Calculated properties

4H-SiC (P63mc), Mg on Si's site next to Mg on Si's site, 4H polytype, charge 0, spin 2, on the hexagonal site of Si and the quasi-cubic site of Si, about C1 symmetry, nucleus: C with 3 Si at 1.82 to 1.84 Å and 1 Mg at 2.08 Å, 3.21 Å from the atom with the most spin
functional: HSE06
remark: a state with opposed spins is lower; the ground state is unsure
isotropic ¹³C hyperfine coupling a: 7.07 MHz
axial ¹³C hyperfine coupling b (A∥ = a + 2b): 4.69 MHz
net spin on the atom (in its Voronoi cell): 0.198 electrons
net s spin on the atom (in its PAW sphere): 0.008 electrons
net p spin on the atom (in its PAW sphere): 0.112 electrons

C (Fd-3m), Ge on C's site next to O on C's site, charge +1, spin 1/2, about Cs symmetry, nucleus: C with 4 C at 1.53 to 1.54 Å, 3.7 Å from the atom with the most spin, mean of 2 alike
functional: PBEsol on HSE06 geometries
isotropic ¹³C hyperfine coupling a: 11.9 MHz
axial ¹³C hyperfine coupling b (A∥ = a + 2b): 1.54 MHz
net spin on the atom (in its Voronoi cell): 0.011 electrons